Computed values

At the r²SCAN level, the (001) face of Sc3GeTe2 in Fddd (6.0 Å thick) shows a calculated electronic band gap of 0.00 eV.